First-principles data

Within DFT (PBE), ordered Hf<sub>0.5</sub>Ti<sub>0.5</sub>O<sub>2</sub> in I-4m2 (biaxially strained by -2% in the (100) plane) is found to have an energy relative to the unstrained structure of 10.72 meV/atom and an average in-plane stress (σ<sub>xx</sub> + σ<sub>yy</sub>)/2 (tensile > 0) of -6.753 GPa.
Within SevenNet-l3i5 (machine-learned potential), ordered MnHf<sub>0.5</sub>Ti<sub>0.5</sub>O<sub>3</sub> in R3 ((0001) in-plane biaxial strain of +1%, no out-of-plane cell relaxation) is found to have an energy relative to the unstrained structure of 3.001 meV/atom and an average in-plane stress (σ<sub>xx</sub> + σ<sub>yy</sub>)/2 (tensile > 0) of 4.030 GPa.
divanadium nitride in I4<sub>1</sub>/amd (sheared by +2.25% between the [110] and [001] axes) was studied in MACE-MPA-0 (machine-learned potential), where its energy relative to the unstrained structure equals 0.974 meV/atom and its shearing stress equals 1.301 GPa.
Na2PtO2 in Immm (+1.5% uniaxial strain along [001], other dimensions held) was studied in DFT (PBE), where its energy relative to the unstrained structure equals 0.910 meV/atom and its tension-positive uniaxial stress equals 1.614 GPa.